Calculated properties

Calculations on an O vacancy near the SiO2/Si3N4 interface (5.2 Å into the amorphous SiO2 from interface 2, at a site bonded to 2 Si) with HSE06 (remark: one site in one model; a metastable level; not converged with the cell's size; this method missed its lab check) yield a vertical level above valence band of amorphous Si3N4 (charge +2 to +1) of 3.65 eV, a relaxation energy after the vertical transition (charge +2 to +1) of 2.49 eV and a mass-weighted displacement ΔQ between the charge states (+2/+1) of 4.1 amu^½ Å.